DFT results

| Compound | Space group | Theory | Result |
|---|---|---|---|
| monoclinic Tl3AgU2Se6 | C2/m | r²SCAN+rVV10 | magnitude of the U spin magnetic moment with spin-orbit coupling 1.87 μ_B; net spin moment μ_S from a spin-orbit calculation 3.78 μB per formula unit |
| monoclinic Sr2CaI6 | C2/m | r²SCAN+rVV10 | density-of-states mass m_d* for holes 1.1 mₑ; effective DOS N_v (T = 300 K) 3e+19 per cm³; energy spacing of the two uppermost valence bands 0.23 eV |